We ran r²SCAN on L12 Pd3Cr (space group Pm-3m, cubic) (remark: not the ground state) and found that its volume per atom is 14.7 Å³/atom.

When the Ta-Ag compound TaAg3 (space group P-6m2, hexagonal) is calculated with MS2, the volume per atom is 17.0 Å³/atom.

When CdAl4N4Te (space group R3m) is calculated with HSE, the volume per atom is 14.4 Å³/atom.

We ran r²SCAN on Sc2La2Si2N (space group I4/mmm, tetragonal) and found that its volume per atom is 21.9 Å³/atom.

When the iridium palladium germanide IrPdGe4 (space group P4/mmm, tetragonal) is calculated with HSE, the volume per atom is 17.4 Å³/atom.

We ran rVV10 on CsCl-type SrTe (space group Pm-3m, cubic) and found that its volume per atom is 34.3 Å³/atom.

When Ti2GaAl (space group Fm-3m) is calculated with MACE-MPA-0 (machine-learned potential), the volume per atom is 16.4 Å³/atom.

We ran r2SCAN+SOC on the barium silver copper arsenide BaAgCuAs2 (space group I-4m2, tetragonal) and found that its volume per atom is 22.0 Å³/atom.